Calculated properties

When TaPd₂Ni intermetallic in I4/mmm, No. 139 is calculated with HSE06, the C13 is 176.0 GPa, the C33 is 355.6 GPa, the C44 is 118.5 GPa, the Voigt-Reuss-Hill Poisson ratio ν_VRH is 0.313, the polycrystalline longitudinal sound velocity is 5.262 km/s and the vt (polycrystal) is 2.744 km/s.